Simulation summary

Within HSE, an O monovacancy next to 2 La substituted for 2 Hf near the interface of amorphous SiO<sub>2</sub> capped with amorphous HfO<sub>2</sub> (z = 5.5 Å into amorphous HfO<sub>2</sub>, with z = 0 at interface 1) (remark: one site in one model; the glass itself may hold the carrier; includes a wider rearrangement of the stack; this method missed its lab check) is found to have an ε(0/-1) − E<sub>VBM</sub>, a-HfO<sub>2</sub> of 4.58 eV and an ε(-1/-2) − E<sub>VBM</sub>, a-HfO<sub>2</sub> of 4.75 eV.
Within r²SCAN, V_O near the a-HfO<sub>2</sub>/a-Al<sub>2</sub>O<sub>3</sub> interface (z = 0.9 Å into amorphous Al<sub>2</sub>O<sub>3</sub>, with z = 0 at interface 1) (remark: one site in one model; a metastable level in HSE06; the same calculation in HSE06 missed its lab check) is found to have an ε(+1/0) − E<sub>VBM</sub>, a-HfO<sub>2</sub> of 2.66 eV.